{"compound": "Ag at the Σ13 (431)[-111] symmetric tilt grain boundary in fcc Cu", "system": "substituting for Cu, 3.07 solute atoms per nm²", "method": "r2SCAN meta-GGA", "shortest Ag-Cu distance [Å]": 2.60, "Bader charge of the Ag solute [e]": -0.06, "expansion normal to the boundary, relative to the clean one [Å]": 0.12}